DFT results

## Cu<sub>4</sub>Sr<sub>3</sub>Ge<sub>4</sub> [Immm], (114) slab
the study of adsorption in HSE06+D4 (starting from r2SCAN's structures) results
adsorption energy E<sub>ads</sub> of COOH calculated using HSE06 with the D4 dispersion correction: -1.65 eV
COOH adsorption energy minus HCOO adsorption energy using HSE06 with Grimme's D4 dispersion correction: 1.12 eV
adsorption energy E<sub>ads</sub> of HCOO calculated using HSE06 with the D4 dispersion correction: -2.77 eV

## AgCs [Pm-3m], (110) slab
the study of adsorption in HSE06+D4 (starting from r2SCAN's structures) results
remark: at this coverage
adsorption energy E<sub>ads</sub> of COOH calculated using HSE06 with the D4 dispersion correction: -0.89 eV